Calculations on B2 MgLu [Pm-3m] with r2SCAN yield a density of states within about 0.2 eV of the Fermi level of 0.942 states/eV per atom and a mean Fermi velocity of 4.613 10⁵ m/s.
With GW (G0W0 from PBE), we obtain for Ag2ClI [P3m1] a calculated smallest direct gap of 2.013 eV.
Calculations on trirutile MgTa2O6 (8 GPa) with PBEsol (remark: without LO-TO splitting) yield a highest zone-center phonon of 914 cm⁻¹.
With LDA, we obtain for ZrN [P6_3/mmc, no. 194] (biaxially strained by -1.5% in the (11-20) plane) (remark: doubtful) a mean Fermi velocity of 4.956 10⁵ m/s.